Computed values

compound, space group, system, functional, remark, result
ScInGa2N4, C2/m, -, TPSS, doubtful: it includes the strain energy of another functional's geometry, formation energy -0.45 eV per atom
Pd3Sc2Mg, #123, uniaxial [110] strain of +1.2%, PET-OMat-S (machine-learned potential), -, lowest optical phonon at the zone centre (negative if imaginary) 76.45 cm⁻¹
HgLi2GeTe4, #121, -, SevenNet-0 (machine-learned potential), -, volume 31.8 Å³ per atom
Cd3ZnSSe2Te, #8, -, PET-OMat-S (machine-learned potential), without LO-TO splitting, highest zone-center phonon 249 cm⁻¹
PtTi2, #139, -, MACE-MPA-0 (machine-learned potential), -, volume 15.9 Å³ per atom
CdSnZn2Te4, C2/m, +2% biaxial strain in the (010) plane, r2SCAN, -, calculated band gap 0.00 eV
Al2GaScN4, #156, uniaxial [0001] strain of -0.5%, r2SCAN, -, "energy relative to the unstrained cell 0.238 meV/atom; uniaxial stress, positive in tension -1.302 GPa"
ordered Ta1.5Nb0.5Mo, #123, -, MACE-MPA-0 (machine-learned potential), without LO-TO splitting, highest zone-center phonon 215 cm⁻¹